Calculated properties

Formula & Case & Theory & Remark & Energy required to remove the adatom from the surface to vacuum as a free atom [eV] \\
\hline
lone Ru ad-atom directly on MgO(100), with no layer in between & unreacted with the surface & rev-vdW-DF2 & the same calculation in r2SCAN+rVV10 missed its lab check & 1.44 \\
single Rh adatom on Ru(0001), with a quarter layer of O in hcp hollows (2×2) & unreacted with the surface & RPBE & the same calculation in r2SCAN+rVV10 missed its lab check & 3.48 \\